Calculated properties

With r2SCAN, we obtain for tetragonal WSi2 (I4/mmm) a resistivity times mean free path along worst axis of 55.3 ×10⁻¹⁶ Ω m².